Computed values

Within DFT-r2SCAN, an O atom (bonded to 2 In and 1 Ga; 2.10 Å from the defect) at interstitial H (charge -1; as a hydroxyl; nearest metals Ga at 2.7 Å, In at 2.8 Å, In at 2.8 Å, Zn at 2.9 Å and In at 2.9 Å) in a-InGaZnO4 (remark: not checked against measurements; a learned potential made the glass; it may ionize in a larger cell; metals trap two of the electrons, and in HSE06 such forms are almost never as stable as charge +1; without the cell's charged background, about 0.2 eV higher per unit of positive charge; with the core hole its sign may differ) is found to have an initial-state O 1s binding-energy shift (relative to its element's mean in the defect-free film) of -0.44 eV and an initial-state O 1s binding-energy shift (relative to the same atom without the defect) of -0.28 eV.